Calculated properties

[PBEsol] La3Ag3Si2Ge (space group P-6, hexagonal), -1% (0001) biaxial strain: calculated bandgap = 0.00 eV
[optB88-vdW] Al3B5N8 (space group C2, monoclinic), +1.5% (100) biaxial strain: calculated bandgap = 2.94 eV
[HSE06@PBE] SnSi4Ge5 (space group I-4, tetragonal): calculated bandgap = 1.06 eV
[PBEsol] ZnLu2S4 (space group Fd-3m, cubic) (remark: doubtful): calculated bandgap = 0.48 eV; vs lab value: ZnLu2S4 (olivine type, Pnma): band gap 3.7 eV